compound; case; theory; result
gaseous AgCl(PH3)⁺; doublet, cation of: chloro(phosphine)silver; ωB97X-D3(BJ); "Hirshfeld charge on the Ag atom 0.41 e; Hirshfeld charge on the Cl atom 0.22 e; Hirshfeld charge on the phosphine ligand 0.37 e; Hirshfeld spin population on the Ag atom 0.06; Hirshfeld spin population on the Cl atom 0.93; Hirshfeld spin population on the phosphine ligand 0.00"
gaseous AgO; name: silver monoxide; ωB97X-D3(BJ); "Hirshfeld charge on the Ag atom 0.40 e; Hirshfeld charge on the O atom -0.40 e; Hirshfeld spin population on the Ag atom -0.01; Hirshfeld spin population on the O atom 1.01"
gaseous AgCl⁻; doublet, anion of: silver monochloride; ωB97X-D3(BJ); "Hirshfeld charge on the Ag atom -0.38 e; Hirshfeld charge on the Cl atom -0.62 e; Hirshfeld spin population on the Ag atom 0.93; Hirshfeld spin population on the Cl atom 0.07"
gaseous Ag(dmae); name: (2-dimethylaminoethoxo)silver; ωB97X-D3(BJ); "Hirshfeld charge on the Ag atom 0.37 e; Hirshfeld charge on the 2-dimethylaminoethoxo ligand -0.37 e"